Computed values

Within LDA, AlNbO4 (space group Cmmm) is found to have a computed smallest valence-to-conduction band gap at the same k-point of 1.391 eV.